Q: What does MS-B86bl give for WTiSi₂C₄ [P3m1, no. 156] (ordered P3m1 structure with 10% unlike-atom pairs) (remark: doubtful: it includes the strain energy of another functional's geometry)?
A: The energy relative to the P3m1 order with 20% unlike pairs is 3.300 meV/atom.

Q: What does N12 give for CBrN [I4mm, no. 107]?
A: The mean electronic relative permittivity is 2.226, the long-wavelength refractive index (mean over directions) is 1.492 and the birefringence (extraordinary less ordinary index) is 0.437.

Task: estimate the PBEsol result for magnesium chromium tantalum nitride (Mg₂CrTaN₄) [P2/m, no. 10].
Answer: volume 10 Å³ per atom

Q: What does AM05 give for mercury cadmium sulfide (HgCd₃S₄) [R3m, no. 160] (lattice parameters set to HgZn₃S₄ values)?
A: The hole mass (harmonic mean over directions) is 0.286 m_e.

Q: What does PBEsol give for Hf3ZrO8 [Amm2] (+1% biaxial strain in the (001) plane)?
A: The static dielectric constant is 136.

Task: estimate the HSE06 result for NiCu₄Al₂ intermetallic [R3̄m, no. 166].
Answer: calculated band gap 0.0 eV

Q: What does evGW@r2SCAN give for rubidium lithium tin fluoride (RbLiSnF₆) [P312, no. 149]?
A: The calculated band gap is 11.6 eV.

Q: What does r2SCAN give for C₆H₈O₄ [P1, no. 1] (under an applied pressure of 3 GPa) (remark: doubtful: the cell's symmetry or starting geometry may have kept it from a lower structure)?
A: The hole mass (harmonic mean over directions) is 4.088 m_e.

Task: estimate the HSE06 result for CrMoRu6 [P-6m2] (+1% uniaxial strain along [11-20]) (remark: doubtful: the cell isn't fully relaxed).
Answer: volume 13 Å³ per atom

Q: What does PET-OMat-S (machine-learned potential) give for CeMnOTe₂ [C2/m, no. 12]?
A: The lowest optical phonon at the zone centre (negative if imaginary) is 53.21 cm⁻¹.

Q: What does optB88-vdW give for LuScCu2O2Se2 [P4mm] (at 20 GPa)?
A: The calculated smallest direct gap is 1.860 eV.

Q: What does PBEsol give for zinc lead selenide (Zn₂PbSe₄) [I4̄2m, no. 121]?
A: The formation energy is -0.4 eV per atom.